DFT results

| Formula | Symmetry | Case | Method | Remark | Result |
|---|---|---|---|---|---|
| MgGeO3 | R32 | +1.6% biaxial strain in the (11-20) plane, other dimensions held | PBE | doubtful | reciprocal of the direction-averaged inverse hole effective mass 2.430 mₑ |
| ordered Ga0.5Al0.5P | #26 | - | PBE | - | reciprocal of the direction-averaged inverse hole effective mass 0.341 mₑ |
| Br4 Cu1 In1 | #12 | - | PBE+D3(BJ) | doubtful | reciprocal of the direction-averaged inverse hole effective mass 1.974 mₑ |
| O9 Pb3 Ti2 Zr1 | #6 | - | PBEsol | doubtful | reciprocal of the direction-averaged inverse hole effective mass 0.511 mₑ |
| Ge1 Hf1 P4 Sn2 | #8 | - | PBE | - | reciprocal of the direction-averaged inverse hole effective mass 0.824 mₑ |
| SnGeS2 | P4mm | - | rev-vdW-DF2 | doubtful: the gap is so narrow that the bands may be inverted | reciprocal of the direction-averaged inverse hole effective mass 0.407 mₑ |
| Ga1 N3 Sc1 Y1 | #6 | - | PBE | - | reciprocal of the direction-averaged inverse hole effective mass 0.586 mₑ |
| Cs2HgBr4 | P21 | - | LDA | - | reciprocal of the direction-averaged inverse hole effective mass 0.684 mₑ |
| BN | P-6m2 | +1.5% biaxial strain in the (0001) plane | LDA | doubtful | reciprocal of the direction-averaged inverse hole effective mass 0.914 mₑ |
| HfTi3O8 | Cm | - | GFN1-xTB (tight binding) | doubtful | reciprocal of the direction-averaged inverse hole effective mass 3.758 mₑ |
| CdZnSSe | P3m1 | -3% biaxial strain in the (0001) plane, other dimensions held | PBE | - | reciprocal of the direction-averaged inverse hole effective mass 0.345 mₑ |
| Sc4Ga3BN8 | Pm | at 1.5 GPa | PBE | - | reciprocal of the direction-averaged inverse hole effective mass 1.298 mₑ |
| Cu8 O2 S1 Se1 | #216 | -1% biaxial strain in the (001) plane | PBEsol | - | reciprocal of the direction-averaged inverse hole effective mass 0.387 mₑ; energy difference ΔE with respect to the unstrained lattice 0.245 meV per atom; ⟨σ∥⟩ (tension positive) -0.198 GPa |
| Al2 Bi1 O6 Sc1 | #146 | +1.6% uniaxial strain along [1-100] | RPBE | doubtful | reciprocal of the direction-averaged inverse hole effective mass 1.610 mₑ |
| Na1 Nb1 Se2 | #194 | +1.2% biaxial strain in the (0001) plane | LDA | - | reciprocal of the direction-averaged inverse hole effective mass 0.730 mₑ |
| WMo2S6 | - | sheet, +1.2% biaxial strain in its plane | PBE | - | reciprocal of the direction-averaged inverse hole effective mass 3.069 mₑ; energy difference ΔE with respect to the unstrained lattice 3.953 meV per atom; avg. in-plane σ2D (tension > 0) 1.914 N/m |